Simulation summary

According to r²SCAN+rVV10, a surface Si atom (bonded to 3 N, and to F of the adsorbate; 0.3 Å below the adsorbate-free surface's top heavy atom) beside intact adsorbed CHF3 on β-Si3N4 (0001) surface without adsorbates (coverage 0.67 per nm²) (remark: the surface is metastable, as it has a lower form; at best metastable, as a reacted form is lower) has a shortest bond length Si-N of 1.61 Å, a longest bond length Si-N of 1.78 Å and a bond length Si-F (to the adsorbate) of 1.80 Å.